Computed values

r2SCAN shifted to the HSE06 gap run on Cs2AgBiF6 (Fm-3m) finished: static refractive index n(0) = 1.65, optical dielectric constant = 2.73, refractive index at a wavelength of 589 nm = 1.68, Abbe value = 35, direct optical absorption onset E_onset at 1 μm⁻¹ = 5.17 eV, calculated absorption onset energy minus bandgap = 0.86 eV
r2SCAN+rVV10 shifted to the HSE06 gap run on CsRb2TaPo4 (I-42m) finished: static refractive index n(0) = 2.43, optical dielectric constant = 5.92, refractive index at a wavelength of 589 nm = 2.94, optical birefringence (λ → ∞) = 0.023, birefringence Δn at 589 nm = 0.043, direct optical absorption onset E_onset at 1 μm⁻¹ = 1.75 eV
r2SCAN+U+rVV10 shifted to the HSE06 gap run on α-MoCl3 (C2/m) finished: static refractive index n(0) = 2.05, optical dielectric constant = 4.19, refractive index at a wavelength of 589 nm = 2.12, optical birefringence (λ → ∞) = 0.070, birefringence Δn at 589 nm = 0.086, Abbe value = 19
r2SCAN shifted to the HSE06 gap run on Na5AgF6 (C2/m) finished: static refractive index n(0) = 1.42, optical dielectric constant = 2.01, refractive index at a wavelength of 589 nm = 1.42, optical birefringence (λ → ∞) = 0.000, birefringence Δn at 589 nm = 0.000, Abbe value = 72
r2SCAN+rVV10 shifted to the HSE06 gap run on C7H5KO5S (P-1) finished: static refractive index n(0) = 1.73, optical dielectric constant = 3.01, refractive index at a wavelength of 589 nm = 1.78, optical birefringence (λ → ∞) = 0.341, birefringence Δn at 589 nm = 0.392, Abbe value = 23
r2SCAN+rVV10 shifted to the HSE06 gap run on Ba2CdBiSb (Cmc21) finished: static refractive index n(0) = 3.35, optical dielectric constant = 11.2, refractive index at a wavelength of 589 nm = 4.18, optical birefringence (λ → ∞) = 0.047, birefringence Δn at 589 nm = 0.265, direct optical absorption onset E_onset at 1 μm⁻¹ = 0.97 eV
r2SCAN+rVV10 shifted to the HSE06 gap run on C28H32Br2CuN8O2 (P-1) finished: static refractive index n(0) = 1.69, optical dielectric constant = 2.87, refractive index at a wavelength of 589 nm = 1.72, optical birefringence (λ → ∞) = 0.074, birefringence Δn at 589 nm = 0.081, Abbe value = 40
r2SCAN shifted to the HSE06 gap run on Rb2AuNpO6 (I4/mmm) finished: static refractive index n(0) = 2.30, optical dielectric constant = 5.28, refractive index at a wavelength of 589 nm = 2.52, optical birefringence (λ → ∞) = 0.502, birefringence Δn at 589 nm = 0.741, direct optical absorption onset E_onset at 1 μm⁻¹ = 3.01 eV
r2SCAN shifted to the HSE06 gap run on SrGe3S4 (Pm) finished: static refractive index n(0) = 3.11, optical dielectric constant = 9.65, refractive index at a wavelength of 589 nm = 3.57, optical birefringence (λ → ∞) = 0.328, birefringence Δn at 589 nm = 0.847, direct optical absorption onset E_onset at 1 μm⁻¹ = 1.23 eV
r2SCAN+U shifted to the HSE06 gap run on CdMn(CO3)2 (R-3) finished: static refractive index n(0) = 1.75, optical dielectric constant = 3.07, refractive index at a wavelength of 589 nm = 1.77, optical birefringence (λ → ∞) = 0.200, birefringence Δn at 589 nm = 0.212, Abbe value = 49
r2SCAN+rVV10 shifted to the HSE06 gap run on C10H18N2O6 (P21) finished: static refractive index n(0) = 1.62, optical dielectric constant = 2.63, refractive index at a wavelength of 589 nm = 1.64, optical birefringence (λ → ∞) = 0.154, birefringence Δn at 589 nm = 0.174, Abbe value = 41
r2SCAN+rVV10 shifted to the HSE06 gap run on PH4At (P4/nmm) finished: static refractive index n(0) = 2.16, optical dielectric constant = 4.66, refractive index at a wavelength of 589 nm = 2.27, optical birefringence (λ → ∞) = 0.037, birefringence Δn at 589 nm = 0.043, Abbe value = 15